an extra Mn atom in hydrogenated amorphous silicon carbonitride (SiCN:H) with 39% H, charge 0, mean over cells
functional: HSE06 on r2SCAN geometries
remark: not checked against measurements; the glass is a bond-switching model; a lower path may be missing
E_m (10 Å, from lowest-energy site): 2.84 eV

interstitially incorporated Mo in amorphous TiSi2O6, charge +2, mean over cells
functional: DD-PBE0 on r2SCAN geometries
remark: not checked against measurements; a learned potential made the glass
E_m (10 Å, from lowest-energy site): 2.61 eV

an extra Y atom in fluorosilicate glass (SiOF) with 7% F, charge +1, mean over cells
functional: r2SCAN+rVV10 on r2SCAN geometries
remark: not checked against measurements; the glass is a bond-switching model; charge or spin leaves the guest in some cells; a lower path may be missing; an electronic state is unsure
E_m (10 Å, from lowest-energy site): 2.76 eV

single Ir impurity atom in glassy SiOₓ with x = 1.5, charge +1, mean over cells
functional: DD-PBE0 on r2SCAN geometries
remark: not checked against measurements; the glass is a bond-switching model; an electronic state is unsure; a lower path may be missing
E_m (10 Å, from lowest-energy site): 4.90 eV